Simulation summary

With r²SCAN+SOC, we obtain for p-type carriers in InMo3Se3 in P6_3/m, #176 (remark: The undoped crystal's own electrons and holes change the coefficient by 10 μV/K or more up to 10²⁰ per cm³ at 300 K, up to 10²⁰ at 600 K and up to 10²⁰ at 900 K, and the second set's often at heavier doping and lower temperature too. Those values, of which some even have their sign reversed, hang on the overlap, and on giving electrons and holes the same relaxation time. r2SCAN can close a real gap. HSE06 gives these bands no gap) a Seebeck coefficient at 900 K and a carrier concentration of 1e+18 cm⁻³ of -4 μV K⁻¹, a Seebeck coefficient at 900 K and a carrier concentration of 1e+19 cm⁻³ of -4 μV K⁻¹, a Seebeck coefficient at 900 K and a carrier concentration of 1e+20 cm⁻³ of -5 μV K⁻¹ and a Seebeck coefficient at 900 K and a carrier concentration of 1e+21 cm⁻³ of -16 μV K⁻¹. Calculations on p-type carriers in SrPdPt2O6 in Cmmm, #65 with r²SCAN+SOC (remark: The undoped crystal's own electrons and holes change the coefficient by 10 μV/K or more up to 10¹⁸ per cm³ at 300 K, up to 10²⁰ at 600 K and up to 10²⁰ at 900 K, and the second set's often at heavier doping and lower temperature too. Those values hang on the gap, and on giving electrons and holes the same relaxation time. r2SCAN usually makes a gap too narrow. HSE06 gives these bands a gap of 1.67 eV) yield a Seebeck coefficient at 900 K and a carrier concentration of 1e+18 cm⁻³ of 17 μV K⁻¹, a Seebeck coefficient at 900 K and a carrier concentration of 1e+19 cm⁻³ of 40 μV K⁻¹, a Seebeck coefficient at 900 K and a carrier concentration of 1e+20 cm⁻³ of 213 μV K⁻¹ and a Seebeck coefficient at 900 K and a carrier concentration of 1e+21 cm⁻³ of 211 μV K⁻¹. Calculations on holes in Sr(SCN)2 in C2/c with r²SCAN+SOC yield a Seebeck coefficient at 900 K and a carrier concentration of 1e+18 cm⁻³ of 792 μV K⁻¹, a Seebeck coefficient at 900 K and a carrier concentration of 1e+19 cm⁻³ of 594 μV K⁻¹, a Seebeck coefficient at 900 K and a carrier concentration of 1e+20 cm⁻³ of 396 μV K⁻¹ and a Seebeck coefficient at 900 K and a carrier concentration of 1e+21 cm⁻³ of 202 μV K⁻¹. Calculations on p-type carriers in In2SnO5 in Cmcm, #63 with HSE06+SOC yield a Seebeck coefficient at 900 K and a carrier concentration of 1e+18 cm⁻³ of 816 μV K⁻¹, a Seebeck coefficient at 900 K and a carrier concentration of 1e+19 cm⁻³ of 618 μV K⁻¹, a Seebeck coefficient at 900 K and a carrier concentration of 1e+20 cm⁻³ of 420 μV K⁻¹ and a Seebeck coefficient at 900 K and a carrier concentration of 1e+21 cm⁻³ of 225 μV K⁻¹. With r²SCAN+SOC, we obtain for electron transport in Sr2PdF6 in Cmce, #64 (remark: The electrons are so heavy that they may hop rather than move in bands, which the calculation assumes) a Seebeck coefficient at 900 K and a carrier concentration of 1e+18 cm⁻³ of -826 μV K⁻¹, a Seebeck coefficient at 900 K and a carrier concentration of 1e+19 cm⁻³ of -629 μV K⁻¹, a Seebeck coefficient at 900 K and a carrier concentration of 1e+20 cm⁻³ of -430 μV K⁻¹ and a Seebeck coefficient at 900 K and a carrier concentration of 1e+21 cm⁻³ of -226 μV K⁻¹. With HSE06+SOC, we obtain for electron transport in LaIrO3 in Pnma, #62 a Seebeck coefficient at 900 K and a carrier concentration of 1e+18 cm⁻³ of -801 μV K⁻¹, a Seebeck coefficient at 900 K and a carrier concentration of 1e+19 cm⁻³ of -603 μV K⁻¹, a Seebeck coefficient at 900 K and a carrier concentration of 1e+20 cm⁻³ of -406 μV K⁻¹ and a Seebeck coefficient at 900 K and a carrier concentration of 1e+21 cm⁻³ of -219 μV K⁻¹. Calculations on p-type carriers in BaCaAl4O8 in P-31m, #162 with HSE06+SOC yield a Seebeck coefficient at 900 K and a carrier concentration of 1e+18 cm⁻³ of 842 μV K⁻¹, a Seebeck coefficient at 900 K and a carrier concentration of 1e+19 cm⁻³ of 644 μV K⁻¹, a Seebeck coefficient at 900 K and a carrier concentration of 1e+20 cm⁻³ of 446 μV K⁻¹ and a Seebeck coefficient at 900 K and a carrier concentration of 1e+21 cm⁻³ of 249 μV K⁻¹. With HSE06, we obtain for p-type carriers in Pb2TmSbO6 in R-3, #148 a Seebeck coefficient at 900 K and a carrier concentration of 1e+18 cm⁻³ of 763 μV K⁻¹, a Seebeck coefficient at 900 K and a carrier concentration of 1e+19 cm⁻³ of 564 μV K⁻¹, a Seebeck coefficient at 900 K and a carrier concentration of 1e+20 cm⁻³ of 367 μV K⁻¹ and a Seebeck coefficient at 900 K and a carrier concentration of 1e+21 cm⁻³ of 180 μV K⁻¹. With r²SCAN+SOC, we obtain for electron transport in Al4TiO8 in C2/m, #12 a Seebeck coefficient at 900 K and a carrier concentration of 1e+18 cm⁻³ of -755 μV K⁻¹, a Seebeck coefficient at 900 K and a carrier concentration of 1e+19 cm⁻³ of -556 μV K⁻¹, a Seebeck coefficient at 900 K and a carrier concentration of 1e+20 cm⁻³ of -357 μV K⁻¹ and a Seebeck coefficient at 900 K and a carrier concentration of 1e+21 cm⁻³ of -150 μV K⁻¹. With r²SCAN+SOC, we obtain for electron transport in Sr6Se5S in C2/m, #12 a Seebeck coefficient at 900 K and a carrier concentration of 1e+18 cm⁻³ of -633 μV K⁻¹, a Seebeck coefficient at 900 K and a carrier concentration of 1e+19 cm⁻³ of -435 μV K⁻¹, a Seebeck coefficient at 900 K and a carrier concentration of 1e+20 cm⁻³ of -241 μV K⁻¹ and a Seebeck coefficient at 900 K and a carrier concentration of 1e+21 cm⁻³ of -82 μV K⁻¹. Calculations on electron transport in BaSnV2O8 in C2/m, #12 with r²SCAN+SOC yield a Seebeck coefficient at 900 K and a carrier concentration of 1e+18 cm⁻³ of -792 μV K⁻¹, a Seebeck coefficient at 900 K and a carrier concentration of 1e+19 cm⁻³ of -593 μV K⁻¹, a Seebeck coefficient at 900 K and a carrier concentration of 1e+20 cm⁻³ of -395 μV K⁻¹ and a Seebeck coefficient at 900 K and a carrier concentration of 1e+21 cm⁻³ of -192 μV K⁻¹. With HSE06+SOC, we obtain for electrons in Cs2In3 in I4/mmm a Seebeck coefficient at 900 K and a carrier concentration of 1e+18 cm⁻³ of -122 μV K⁻¹, a Seebeck coefficient at 900 K and a carrier concentration of 1e+19 cm⁻³ of -137 μV K⁻¹, a Seebeck coefficient at 900 K and a carrier concentration of 1e+20 cm⁻³ of -133 μV K⁻¹ and a Seebeck coefficient at 900 K and a carrier concentration of 1e+21 cm⁻³ of -63 μV K⁻¹. Calculations on electron transport in chalcopyrite MgGeAs2 with r²SCAN+SOC yield a Seebeck coefficient at 900 K and a carrier concentration of 1e+18 cm⁻³ of -589 μV K⁻¹, a Seebeck coefficient at 900 K and a carrier concentration of 1e+19 cm⁻³ of -405 μV K⁻¹, a Seebeck coefficient at 900 K and a carrier concentration of 1e+20 cm⁻³ of -266 μV K⁻¹ and a Seebeck coefficient at 900 K and a carrier concentration of 1e+21 cm⁻³ of -140 μV K⁻¹. With HSE06+SOC, we obtain for electron transport in PtSe4 in P2_1/c, #14 a Seebeck coefficient at 900 K and a carrier concentration of 1e+18 cm⁻³ of -13 μV K⁻¹, a Seebeck coefficient at 900 K and a carrier concentration of 1e+19 cm⁻³ of -15 μV K⁻¹, a Seebeck coefficient at 900 K and a carrier concentration of 1e+20 cm⁻³ of -38 μV K⁻¹ and a Seebeck coefficient at 900 K and a carrier concentration of 1e+21 cm⁻³ of -87 μV K⁻¹. Calculations on electrons in Cs2Te3 in Cmc21 with HSE06+SOC yield a Seebeck coefficient at 900 K and a carrier concentration of 1e+18 cm⁻³ of -560 μV K⁻¹, a Seebeck coefficient at 900 K and a carrier concentration of 1e+19 cm⁻³ of -387 μV K⁻¹, a Seebeck coefficient at 900 K and a carrier concentration of 1e+20 cm⁻³ of -198 μV K⁻¹ and a Seebeck coefficient at 900 K and a carrier concentration of 1e+21 cm⁻³ of -59 μV K⁻¹. Calculations on p-type carriers in NaLiS in P4/nmm, #129 with r²SCAN+SOC yield a Seebeck coefficient at 900 K and a carrier concentration of 1e+18 cm⁻³ of 808 μV K⁻¹, a Seebeck coefficient at 900 K and a carrier concentration of 1e+19 cm⁻³ of 610 μV K⁻¹, a Seebeck coefficient at 900 K and a carrier concentration of 1e+20 cm⁻³ of 412 μV K⁻¹ and a Seebeck coefficient at 900 K and a carrier concentration of 1e+21 cm⁻³ of 218 μV K⁻¹. Calculations on electron transport in PbFCl-type NdOCl with HSE06 yield a Seebeck coefficient at 900 K and a carrier concentration of 1e+18 cm⁻³ of -556 μV K⁻¹, a Seebeck coefficient at 900 K and a carrier concentration of 1e+19 cm⁻³ of -360 μV K⁻¹, a Seebeck coefficient at 900 K and a carrier concentration of 1e+20 cm⁻³ of -180 μV K⁻¹ and a Seebeck coefficient at 900 K and a carrier concentration of 1e+21 cm⁻³ of -114 μV K⁻¹. Calculations on p-type carriers in Ca2Ga2SiO6(OH)2 in I-42m, #121 with HSE06+SOC (remark: The holes are so heavy that they may hop rather than move in bands, which the calculation assumes) yield a Seebeck coefficient at 900 K and a carrier concentration of 1e+18 cm⁻³ of 848 μV K⁻¹, a Seebeck coefficient at 900 K and a carrier concentration of 1e+19 cm⁻³ of 650 μV K⁻¹, a Seebeck coefficient at 900 K and a carrier concentration of 1e+20 cm⁻³ of 452 μV K⁻¹ and a Seebeck coefficient at 900 K and a carrier concentration of 1e+21 cm⁻³ of 252 μV K⁻¹. With r²SCAN+SOC, we obtain for electron transport in Sr4ZnRe2O12 in R-3m, #166 a Seebeck coefficient at 900 K and a carrier concentration of 1e+18 cm⁻³ of -820 μV K⁻¹, a Seebeck coefficient at 900 K and a carrier concentration of 1e+19 cm⁻³ of -621 μV K⁻¹, a Seebeck coefficient at 900 K and a carrier concentration of 1e+20 cm⁻³ of -423 μV K⁻¹ and a Seebeck coefficient at 900 K and a carrier concentration of 1e+21 cm⁻³ of -224 μV K⁻¹. Calculations on electron transport in Sr2ZnF6 in Cmce, #64 with r²SCAN+SOC yield a Seebeck coefficient at 900 K and a carrier concentration of 1e+18 cm⁻³ of -580 μV K⁻¹, a Seebeck coefficient at 900 K and a carrier concentration of 1e+19 cm⁻³ of -382 μV K⁻¹, a Seebeck coefficient at 900 K and a carrier concentration of 1e+20 cm⁻³ of -194 μV K⁻¹ and a Seebeck coefficient at 900 K and a carrier concentration of 1e+21 cm⁻³ of -59 μV K⁻¹. With HSE06+SOC, we obtain for holes in TlC3H2Se in P-1 a Seebeck coefficient at 900 K and a carrier concentration of 1e+18 cm⁻³ of 709 μV K⁻¹, a Seebeck coefficient at 900 K and a carrier concentration of 1e+19 cm⁻³ of 511 μV K⁻¹, a Seebeck coefficient at 900 K and a carrier concentration of 1e+20 cm⁻³ of 314 μV K⁻¹ and a Seebeck coefficient at 900 K and a carrier concentration of 1e+21 cm⁻³ of 125 μV K⁻¹. Calculations on electrons in Ag2MgSnTe4 in I-4 with r²SCAN+SOC (remark: The undoped crystal's own electrons and holes change the coefficient by 10 μV/K or more up to 10¹⁸ per cm³ at 600 K and up to 10¹⁹ at 900 K, and the second set's often at heavier doping and lower temperature too. Those values hang on the gap, and on giving electrons and holes the same relaxation time. r2SCAN usually makes a gap too narrow. HSE06 gives these bands a gap of 0.89 eV) yield a Seebeck coefficient at 900 K and a carrier concentration of 1e+18 cm⁻³ of -188 μV K⁻¹, a Seebeck coefficient at 900 K and a carrier concentration of 1e+19 cm⁻³ of -335 μV K⁻¹, a Seebeck coefficient at 900 K and a carrier concentration of 1e+20 cm⁻³ of -194 μV K⁻¹ and a Seebeck coefficient at 900 K and a carrier concentration of 1e+21 cm⁻³ of -73 μV K⁻¹. Calculations on electron transport in BaLa2TiN4 in Cmcm, #63 with r²SCAN+SOC yield a Seebeck coefficient at 900 K and a carrier concentration of 1e+18 cm⁻³ of -652 μV K⁻¹, a Seebeck coefficient at 900 K and a carrier concentration of 1e+19 cm⁻³ of -457 μV K⁻¹, a Seebeck coefficient at 900 K and a carrier concentration of 1e+20 cm⁻³ of -264 μV K⁻¹ and a Seebeck coefficient at 900 K and a carrier concentration of 1e+21 cm⁻³ of -96 μV K⁻¹. With r²SCAN+SOC, we obtain for electron transport in CaGa2As2 in R-3m, #166 (remark: The undoped crystal's own electrons and holes change the coefficient by 10 μV/K or more up to 10¹⁸ per cm³ at 300 K, up to 10¹⁹ at 600 K and up to 10¹⁹ at 900 K, and the second set's often at heavier doping and lower temperature too. Those values hang on the gap, and on giving electrons and holes the same relaxation time. r2SCAN usually makes a gap too narrow. HSE06 gives these bands a gap of 0.38 eV) a Seebeck coefficient at 900 K and a carrier concentration of 1e+18 cm⁻³ of -19 μV K⁻¹, a Seebeck coefficient at 900 K and a carrier concentration of 1e+19 cm⁻³ of -138 μV K⁻¹, a Seebeck coefficient at 900 K and a carrier concentration of 1e+20 cm⁻³ of -225 μV K⁻¹ and a Seebeck coefficient at 900 K and a carrier concentration of 1e+21 cm⁻³ of -110 μV K⁻¹.